GeSi4H2I [C2/m] by r2SCAN+rVV10 => net magnetic moment μ 0.00 Bohr magnetons per atom
AgBiF4 [P4/mmm] by r2SCAN0 => net magnetic moment μ 0.00 Bohr magnetons per atom
Y7MoSi8O28 [P1] by r2SCAN meta-GGA (remark: the magnetic order is undecided) => net magnetic moment μ 0.07 Bohr magnetons per atom
PbBiCuO2S [P4/nmm] by rev-vdW-DF2 => net magnetic moment μ 0.00 Bohr magnetons per atom
HgBeSe2 [I-42d] by r2SCAN+rVV10 => net magnetic moment μ 0.00 Bohr magnetons per atom
Zr5Cd4PbB8 [P3m1] by r2SCAN meta-GGA => net magnetic moment μ 0.00 Bohr magnetons per atom
Hf4AsN4Te [P-1] by HSEsol => net magnetic moment μ 0.00 Bohr magnetons per atom
Sr18Ni9O35 [Immm] by r2SCAN meta-GGA (remark: the magnetic order is undecided) => net magnetic moment μ 0.05 Bohr magnetons per atom